DFT results

Task: estimate the EAM (force field) result for the (100) surface of NiFe in P4/nmm (5.0 Å film).
Answer: E$_{surf}$ 1.98 J/m^2